Q: What does rigid-ion Morse (force field) give for cubic SrTiO3 (Pm-3m) (+1.5% uniaxial strain along [001], other dimensions held)?
A: The strain energy per atom is 2.049 meV atom⁻¹ and the tension-positive uniaxial stress is 3.537 GPa.

Q: What does Stillinger-Weber (force field) give for ordered Cd0.6Hg0.4Se (I-4m2, no. 119) (-2.4% biaxial strain in the (110) plane)?
A: The strain energy per atom is 8.502 meV atom⁻¹ and the average in-plane stress (tensile positive) is -2.083 GPa.

Task: estimate the PBEsol result for BCo (Pnma, no. 62) (-3.6% uniaxial strain along [100]).
Answer: strain energy per atom 10.45 meV atom⁻¹ and tension-positive uniaxial stress -12.27 GPa

Q: What does Stillinger-Weber (force field) give for Zn2SSe (Pmn21) (+0.8% biaxial strain in the (010) plane)?
A: The strain energy per atom is 1.074 meV atom⁻¹ and the average in-plane stress (tensile positive) is 1.008 GPa.

Q: What does SevenNet-0 (machine-learned potential) give for MgZn2O3 (P-3m1) (+1.5% biaxial strain in the (0001) plane)?
A: The strain energy per atom is 4.108 meV atom⁻¹ and the average in-plane stress (tensile positive) is 4.341 GPa.

Q: What does PET-MAD-S 1.6 (machine-learned potential) give for AgP2 (P2_1/c, no. 14) (+2% biaxial strain in the (001) plane)?
A: The strain energy per atom is 4.218 meV atom⁻¹ and the average in-plane stress (tensile positive) is 1.740 GPa.

Task: estimate the Tersoff (force field) result for Ge2Si (C2/m, no. 12) (-0.5% biaxial strain in the (010) plane).
Answer: strain energy per atom 0.624 meV atom⁻¹ and average in-plane stress (tensile positive) -0.939 GPa

Task: estimate the PET-OMat-S (machine-learned potential) result for O6SnSr2Zr (P4/m, no. 83) (+0.5% biaxial strain in the (110) plane).
Answer: strain energy per atom 0.681 meV atom⁻¹ and average in-plane stress (tensile positive) 1.555 GPa

Task: estimate the PET-OMat-S (machine-learned potential) result for Ge3SiO8 (Cmmm) (+1% biaxial strain in the (100) plane).
Answer: strain energy per atom 3.452 meV atom⁻¹ and average in-plane stress (tensile positive) 5.770 GPa

Task: estimate the PBE+D3(BJ) result for trigonal Te (+3% uniaxial strain along [1-100], other dimensions held).
Answer: strain energy per atom 4.282 meV atom⁻¹ and tension-positive uniaxial stress 1.371 GPa

Task: estimate the PBEsol result for delafossite AgAlO2 (R-3m, no. 166) (-3.6% uniaxial strain along [0001]) (remark: doubtful).
Answer: strain energy per atom 22.61 meV atom⁻¹

Q: What does PBE give for InGa2Al3N6 (P3m1) (-2.4% biaxial strain in the (10-10) plane, other dimensions held)?
A: The strain energy per atom is 18.67 meV atom⁻¹ and the average in-plane stress (tensile positive) is -11.03 GPa.

Task: estimate the MACE-MPA-0 (machine-learned potential) result for HfRu2Y (P4/mmm, no. 123) (-3.6% biaxial strain in the (001) plane, other dimensions held).
Answer: strain energy per atom 62.26 meV atom⁻¹ and average in-plane stress (tensile positive) -16.28 GPa

Q: What does PBEsol give for AuScSe2 (P3m1, no. 156) (-1.2% biaxial strain in the (11-20) plane)?
A: The strain energy per atom is 0.821 meV atom⁻¹ and the average in-plane stress (tensile positive) is -0.418 GPa.

Q: What does SevenNet-0+D3(BJ) (machine-learned potential) give for GeO8Si2Zr (I-4, no. 82) (+1.5% biaxial strain in the (001) plane)?
A: The strain energy per atom is 5.143 meV atom⁻¹ and the average in-plane stress (tensile positive) is 5.820 GPa.

Q: What does PET-OMat-S (machine-learned potential) give for ordered Ge0.125Si0.875 (R3m, no. 160) (+3% uniaxial strain along [0001], other dimensions held)?
A: The strain energy per atom is 9.945 meV atom⁻¹ and the tension-positive uniaxial stress is 5.048 GPa.

Q: What does r²SCAN give for Hf3NbO8 (P-4m2, no. 115) (-1.6% biaxial strain in the (110) plane)?
A: The strain energy per atom is 8.247 meV atom⁻¹ and the average in-plane stress (tensile positive) is -7.471 GPa.

Q: What does GFN1-xTB (tight binding) give for ordered Sn0.25Ge0.75 (P3m1, no. 156) (+3% shear strain between [1-100] and [11-20])?
A: The strain energy per atom is 1.585 meV atom⁻¹ and the stress in shear is 0.621 GPa.

Q: What does Stillinger-Weber (force field) give for ordered Zn0.5Hg0.5Te (R3m, no. 160) (+2% biaxial strain in the (0001) plane, other dimensions held)?
A: The strain energy per atom is 8.747 meV atom⁻¹ and the average in-plane stress (tensile positive) is 2.201 GPa.

Task: estimate the LDA result for ordered InP0.25As0.5Sb0.25 (R3m, no. 160) (+1% biaxial strain in the (0001) plane).
Answer: strain energy per atom 2.043 meV atom⁻¹ and average in-plane stress (tensile positive) 1.121 GPa

Q: What does PET-MAD-S 1.6 (machine-learned potential) give for α-Ta2C (P-3m1) (-1.2% biaxial strain in the (0001) plane)?
A: The strain energy per atom is 5.613 meV atom⁻¹ and the average in-plane stress (tensile positive) is -5.436 GPa.

Task: estimate the r²SCAN result for La2MgO6W (R-3, no. 148) (+2.4% biaxial strain in the (11-20) plane).
Answer: strain energy per atom 11.46 meV atom⁻¹ and average in-plane stress (tensile positive) 5.825 GPa

Task: estimate the PBEsol result for CuNaSe (P4/nmm, no. 129) (+2% uniaxial strain along [110], other dimensions held).
Answer: strain energy per atom 1.286 meV atom⁻¹ and tension-positive uniaxial stress 1.235 GPa

Task: estimate the PET-MAD-S 1.6 (machine-learned potential) result for AlGaIn2N6Sc2 (Pm, no. 6) (+1% biaxial strain in the (010) plane).
Answer: strain energy per atom 3.216 meV atom⁻¹ and average in-plane stress (tensile positive) 4.585 GPa

Task: estimate the PBEsol result for NaBiTe2 (I41/amd) (+4.5% shear strain between [110] and [001]) (remark: doubtful: the cells may differ in a second way, such as a distortion that only some of them made, so their differences needn't come from the stated change).
Answer: strain energy per atom 1.328 meV atom⁻¹ and stress in shear 0.388 GPa

Task: estimate the PBE+D3 result for Al3AsNP (P3m1, no. 156) (+1.5% uniaxial strain along [0001], other dimensions held).
Answer: strain energy per atom 2.432 meV atom⁻¹ and tension-positive uniaxial stress 3.124 GPa

Q: What does r²SCAN give for Al4As2NP (Cm, no. 8) (+1.5% biaxial strain in the (001) plane)?
A: The strain energy per atom is 4.002 meV atom⁻¹ and the average in-plane stress (tensile positive) is 2.318 GPa.

Task: estimate the MS2 result for zinc-blende SZn (+0.5% biaxial strain in the (111) plane).
Answer: strain energy per atom 0.302 meV atom⁻¹ and average in-plane stress (tensile positive) 0.781 GPa

Task: estimate the PET-OMat-S (machine-learned potential) result for PdSeTe (C2/m, no. 12) (+0.75% uniaxial strain along [010]).
Answer: strain energy per atom 0.288 meV atom⁻¹ and tension-positive uniaxial stress 0.570 GPa

Q: What does r²SCAN give for a two-dimensional (2D) nanosheet of GeSSe (+1.2% uniaxial strain in its plane, at right angles to a shortest lattice vector)?
A: The strain energy per atom is 1.030 meV atom⁻¹ and the 2D uniaxial stress σ (positive in tension) is 0.983 N/m.

Q: What does PBE give for ordered SnS1.25Se0.25Te0.5 (Cm, no. 8) (+3% biaxial strain in the (010) plane)?
A: The strain energy per atom is 6.315 meV atom⁻¹ and the average in-plane stress (tensile positive) is 1.076 GPa.

Q: What does PET-OMat-S (machine-learned potential) give for AgCZr2 (P6_3/mmc, no. 194) (+1% biaxial strain in the (0001) plane)?
A: The strain energy per atom is 2.252 meV atom⁻¹ and the average in-plane stress (tensile positive) is 2.051 GPa.